When InSe (space group Pnnm) is calculated with r2SCAN+rVV10, the ρ_calc is 6.12 g/cm^3, the energy above the convex hull of competing phases is 16 meV atom⁻¹ and the cohesive energy of the solid is 3.31 eV/atom. As measured, InSe (rhombohedral, R3m) has a density of 5.53 g/cm³.

We ran DFT-r2SCAN on orthorhombic Ag₂In₃AsS₄ (space group Cmc2₁, #36) and found that its ρ_calc is 5.00 g/cm^3, its energy above the convex hull of competing phases is 21 meV atom⁻¹ and its cohesive energy of the solid is 3.29 eV/atom.

When tetragonal Er₅Ni₂In (space group I4/mcm, #140) is calculated with DFT-r2SCAN, the ρ_calc is 9.40 g/cm^3 and the energy above the convex hull of competing phases is 29 meV atom⁻¹.

We ran r2SCAN+rVV10 on Cs4Si4Te3Se7 (space group Cc) and found that its ρ_calc is 3.96 g/cm^3, its energy above the convex hull of competing phases is 3 meV atom⁻¹ and its cohesive energy of the solid is 3.60 eV/atom.

When rhombohedral ScRhO₃ (space group R3̄, #148) is calculated with DFT-r2SCAN, the ρ_calc is 5.84 g/cm^3, the energy above the convex hull of competing phases is 67 meV atom⁻¹ and the cohesive energy of the solid is 5.89 eV/atom.

When orthorhombic Al₃Ge (space group Cmcm, #63) is calculated with DFT-r2SCAN, the ρ_calc is 3.57 g/cm^3, the energy above the convex hull of competing phases is 35 meV atom⁻¹, the cohesive energy of the solid is 3.63 eV/atom and the density of states at the Fermi level is 0.33 per eV per atom.

We ran DFT-r2SCAN on monoclinic Ta₄CN (space group C2/m, #12) and found that its ρ_calc is 15.29 g/cm^3, its energy above the convex hull of competing phases is 47 meV atom⁻¹, its cohesive energy of the solid is 8.20 eV/atom and its density of states at the Fermi level is 0.38 per eV per atom.

We ran DFT-r2SCAN on rhombohedral ordered W₀.₅Mo₀.₅O₃ (space group R3, #146) and found that its ρ_calc is 5.78 g/cm^3, its energy above the convex hull of competing phases is 12 meV atom⁻¹ and its cohesive energy of the solid is 6.01 eV/atom.

We ran r2SCAN+U on Ti2Ta6O11 (space group P-3m1) and found that its ρ_calc is 9.72 g/cm^3, its energy above the convex hull of competing phases is 86 meV atom⁻¹ and its density of states at the Fermi level is 0.14 per eV per atom.

When Pb4Lu2O7 (space group P21) is calculated with DFT-r2SCAN, the ρ_calc is 8.81 g/cm^3, the energy above the convex hull of competing phases is 47 meV atom⁻¹ and the cohesive energy of the solid is 5.27 eV/atom.

We ran DFT-HSE06 on cubic LaInTi₂O₆ (space group Fm3̄m, #225) and found that its ρ_calc is 6.16 g/cm^3 and its energy above the convex hull of competing phases is 223 meV atom⁻¹.

We ran DFT-r2SCAN on orthorhombic Cs₂BiVO₆ (space group Pnma, #62) and found that its ρ_calc is 5.13 g/cm^3, its energy above the convex hull of competing phases is 8 meV atom⁻¹ and its cohesive energy of the solid is 4.45 eV/atom.

We ran DFT-r2SCAN on tetragonal Ag₃SnGe₄P₆ (space group I4̄2m, #121) and found that its ρ_calc is 5.27 g/cm^3, its energy above the convex hull of competing phases is 32 meV atom⁻¹ and its cohesive energy of the solid is 3.44 eV/atom.

We ran r2SCAN+rVV10 on PtHgZn (space group I4mm) and found that its ρ_calc is 15.37 g/cm^3, its energy above the convex hull of competing phases is 251 meV atom⁻¹, its cohesive energy of the solid is 3.02 eV/atom and its density of states at the Fermi level is 0.38 per eV per atom.

When orthorhombic ZrGe₂ (space group Cmcm, #63) is calculated with DFT-r2SCAN, the ρ_calc is 7.17 g/cm^3, the energy above the convex hull of competing phases is -43 meV atom⁻¹, the cohesive energy of the solid is 5.11 eV/atom and the density of states at the Fermi level is 0.26 per eV per atom.

When ZnAlBiTe (space group P3m1) is calculated with r2SCAN+rVV10, the ρ_calc is 5.93 g/cm^3, the energy above the convex hull of competing phases is 37 meV atom⁻¹ and the cohesive energy of the solid is 2.85 eV/atom.